DFT results

Within r2SCAN meta-GGA, tetragonal AgPd₃Zr₂ [P4mm] is found to have a mean Bader charge (Zr) of 1.72 e, a mean Bader charge (Pd) of -0.95 e and a mean Bader charge (Ag) of -0.59 e.